## the reaction SiCl2F* → SiClF* + Cl* on Ni-terminated δ-Ni2Si(100) (axes b < a < c)
r2SCAN+rVV10//rev-vdW-DF2 results
remark: the same calculation in rev-vdW-DF2 missed its lab check; only an estimate, as no saddle converged
activation barrier from the adsorbed reactant: 0.07 eV

## the reaction Ir(MeCp)(cod)* → Ir(cyclo[C(CH2)CHCHCHCH])(cod)* + H* on Ir(211), cod: 1,5-cyclooctadiene
r2SCAN+rVV10//rev-vdW-DF2 results
remark: the same calculation in rev-vdW-DF2 missed its lab check
activation barrier from the adsorbed reactant: 0.44 eV
energy of the transition state relative to the gas-phase reactant: -4.63 eV

## reaction cyclo[C(CH2CH3)(SiCl)CHCHCHCH]* → (EtCp)* + SiCl* on Ni/Si-terminated NiSi(010) (axes b < a < c)
rev-vdW-DF2 results
remark: this method missed its lab check
activation barrier from the adsorbed reactant: 0.72 eV

## BO* → B* + O* on Ru(10-15)
r2SCAN+rVV10//rev-vdW-DF2 results
remark: the same calculation in rev-vdW-DF2 missed its lab check; the barrier may be too low, as DFT didn't follow the whole path
activation barrier from the adsorbed reactant: 1.67 eV

## the reaction Al(CH2CHCH2)Cl2* → Al(CH2CHCH2)Cl* + Cl* on Al/Co-terminated CoAl(110)
rev-vdW-DF2 results
remark: this method missed its lab check
activation barrier from the adsorbed reactant: 0.13 eV
energy of the transition state relative to the gas-phase reactant: -2.87 eV

## the reaction AlH3F* → AlH2F* + H* on Al-terminated Al3Ta(110)
optB88-vdW//rev-vdW-DF2 results
remark: the same calculation in rev-vdW-DF2 missed its lab check; only an estimate, as no saddle converged; the top lies below the separated reactants or products
activation barrier from the adsorbed reactant: -0.07 eV

## surface reaction CHC(CF<sub>3</sub>)O_ads → CC(CF<sub>3</sub>)O_ads + H_ads on single-crystal Rh(111)
RPBE//rev-vdW-DF2 results
activation barrier from the adsorbed reactant: 0.57 eV

## the reaction SiH2F2* → SiH2F* + F* on Si/Ti-terminated C54-TiSi2(131) (axes a < b < c)
RPBE//rev-vdW-DF2 results
activation barrier from the adsorbed reactant: 0.21 eV
energy of the transition state relative to the gas-phase reactant: -0.35 eV

## SiCl<sub>3</sub>(ads) → SiCl<sub>2</sub>(ads) + Cl(ads) on CoSi(100) with mixed Co/Si termination
RPBE//rev-vdW-DF2 results
remark: the top lies below the separated reactants or products
activation barrier from the adsorbed reactant: 0.10 eV

## the reaction cyclo[CH(SiH)CHCHCHCH]* → (Cp)* + SiH* on Si-terminated TiSi(210) (axes b < c < a)
rev-vdW-DF2 results
remark: this method missed its lab check
activation barrier from the adsorbed reactant: 0.61 eV

## CHOH(ads) → HCO(ads) + H(ads) on RhAl(110) with mixed Al/Rh termination
optB88-vdW//rev-vdW-DF2 results
remark: the same calculation in rev-vdW-DF2 missed its lab check
activation barrier from the adsorbed reactant: 0.38 eV

## reaction Ti(NH3)CpCl3* → Ti(HCl)(NH2)CpCl2* on N/Ti-terminated TiN(100)
optB88-vdW//rev-vdW-DF2 results
remark: the same calculation in rev-vdW-DF2 missed its lab check; probably too high; only an estimate, as no saddle converged
activation barrier from the adsorbed reactant: 2.95 eV